DFT results

[DD-RSH-CAM] rhombohedral Bi2Se3 [R-3m], interstitial H: shortest H–Se bond length, q = +1 = 1.49 Å